Simulation summary

α-SiO2 (quartz) (10-10) with 7.6 vicinal Si–OH per nm², etch step (*O)2SiF2 + HF(g) + H2O(g) → (*O)SiF3 + *OH + H2O(g) (HF breaking the Si-O back bond, with H2O as the proton's relay; once the site has reacted with 1 HF), cell area 1.31 nm² by HSE06-D3(BJ)//r2SCAN+rVV10 (remark: r2SCAN+rVV10 missed its lab check on barriers; a lower path may exist) → activation barrier (from the adsorbed state) 1.30 eV, transition-state energy (relative to the separated reactants) 0.06 eV, reverse barrier (from the adsorbed products) 0.27 eV